Simulation summary

Within r²SCAN, Ba2Pd3AuGa4 in P-4m2, no. 115 is found to have a density of states at the Fermi level of 0.52 per eV per atom.
LaCuO2 in P6_3/mmc, no. 194 was studied in r²SCAN, where its band gap pressure coefficient equals 4.1 meV/GPa, its calculated hydrostatic deformation potential of the gap (dE_g/dlnV) equals -0.44 eV, its calculated a_V (lowest direct gap) equals 0.14 eV and its bulk modulus −V(∂P/∂V) equals 107 GPa. When LaCuO2 (delafossite, R-3m) is measured, the bulk modulus is 154 GPa (powder, 298 K, 3rd-order Birch-Murnaghan fit, high-pressure XRD).
Sr3LaFe4O12 in Im-3m was studied in r2SCAN+U, where its CIELAB lightness equals 50, its a* equals 0.00, its CIELAB b* equals -12 and its C*_ab equals 12.
Within r2SCAN+U, Co8O2(AsO6)(AsO4)2 in C2/m is found to have a formation energy per atom of -1.35 eV/atom.